Calculated properties

r2SCAN run on BaRuO4 in No. 14 finished: density = 4.85 g/cm³, energy above competing phases = 2 meV/atom, cohesive energy = 5.09 eV/atom